Computed values

* cyclo-CH2CH2CH2CH2CH2CH2CH2CH2 adsorbed on Ir(211): detailed balance with unit sticking on rev-vdW-DF2 (remark: this method missed its lab check on binding energies) lg(k_des/s⁻¹) at T = 200 °C 6.3, lg(k_des/s⁻¹) at T = 300 °C 8.1, lg(k_des/s⁻¹) at T = 400 °C 9.3
* wurtzite GaN (space group P63mc), In on Ga's site, neutral, 1e20 defects/cm³, averaged over directions: PBEsol (partly with r²SCAN force constants) + T-matrix and Boltzmann transport (remark: the same calculation in r2SCAN missed its lab check) loss of lattice thermal conductivity (LTC) at 300 K 37 %, increase in thermal resistivity at 300 K 2.6 m K/kW
* unpassivated, adsorbate-free Si(001) surface, 2×1, reaction Ge (second layer) + Si (top layer) → Ge (top layer) + Si (second layer) (direct exchange between the top two layers; the two bonded atoms swap places directly, with no adatom or vacancy to help), lateral cell area of 2.36 nm²: rev-vdW-DF2//r²SCAN+rVV10 (remark: not checked against measurements; a bare dimer is flat rather than buckled in some state) reaction energy ΔE -0.20 eV, E_rxn to the product, at the best site located -0.38 eV
* t-Hf0.75Zr0.25O2:Ga (P42/nmc) with 6.25% Ga on the cation sublattice and 1.56% charge-compensating V_O on the O sublattice, cell and ions relaxed to zero stress, single Hf23Zr7Ga2O63 SQS cell: hybrid DFT (HSE06) (remark: not checked against measurements; the tetragonal cell is distorted, and is tetragonal only on average; the cell is held, and may deform if free) mean optical dielectric constant 4.41
* (Ca, Ge)-codoped w-GaN with Ca on 16.7% and Ge on 16.7% of cation sites, cell and ions relaxed to zero stress, single Ga32Ca8Ge8N48 SQS cell: r²SCAN+rVV10 cell volume per cation 24.33 Å³, c/a ratio 1.611, mean wurtzite internal parameter u 0.3797
* 4H-SiC, Al-vacancy pair (Al_Si–Vac_C), 4H polytype, charge 0, spin 1/2, on the hexagonal site of C and the quasi-cubic site of Si, about Cs symmetry, nucleus: Si with 4 C at 1.88 to 1.89 Å, 6.27 Å from the atom with the most spin, mean of 2 alike: DD-PBE0 on HSE06 geometries N↑ − N↓ in the atom's Voronoi cell 0.010 electrons
* fragmentation of an isolated NiO(OH) molecule into NiO⁻ and OH upon electron attachment: r²SCAN-D4//ωB97X-D3(BJ) (remark: not checked against measurements; a ground state's spin is unsure) thermochemical threshold at 0 K 2.06 eV
* a-InGaZnO (In:Ga:Zn = 1:1:4), O atom (bonded to 1 In, 1 Ga and 2 Zn at 1.84 to 2.11 Å), no defects, quench #4: DFT (r2SCAN) (remark: such values missed their lab check; a learned potential made the glass) ¹⁷O NMR quadrupolar coupling parameter C_Q -1.58 MHz, asymmetry η_Q of the quadrupole coupling tensor 0.70
* CF2 on TiN(111) capped by 1 ML O in the N lattice sites of the next layer, adsorbed without dissociation, 1.08/nm²: vdW-DF2 (remark: an idealized termination) shortest C-Ti bond length between adsorbate and surface 2.13 Å
* gaseous SnCl(OH)3: PBE0-D3(BJ) d(Sn-Cl), centre to ligand 2.307 Å, d(Sn-O), centre to ligand 1.935 Å, intrinsic atomic orbital charge on the central Sn 1.75 e, atoms-in-molecules (AIM) charge of the central Sn atom 2.38 e
* polar orthorhombic (Pca21) Hf0.5Zr0.5O2 with La on 6.25% of the cation sites, Sc on 6.25% of the cation sites and compensating vacancies on 3.12% of the O sites, stress-free, one quasi-random Hf14Zr14La2Sc2O62 cell, uniform polarization reversal with oxygen crossing the cation planes, through Pbcm: HSE06 on r²SCAN+rVV10 geometries (remark: the polar phase is strongly distorted) theoretical energy gap (at the transition state) 5.18 eV
* gas-phase reaction AlMe2(NH2) → AlMe2 + NH2: a collision-limit estimate on ωB97M(2)//PBE0-D3(BJ) (remark: not checked against measurements) common logarithm of an upper bound on the high-pressure-limit rate constant in s⁻¹ at 200 °C -32.7, common logarithm of an upper bound on the high-pressure-limit rate constant in s⁻¹ at 300 °C -23.8, common logarithm of an upper bound on the high-pressure-limit rate constant in s⁻¹ at 400 °C -17.6